Simulation summary

PBEsol run on CrB-type TaB, shear strain of +1.5% between the [100] and [010] directions finished: calculated electronic band gap = 0.0 eV [measured: unstrained TaB (Cmcm): band gap = 0 eV (a metal, no gap)]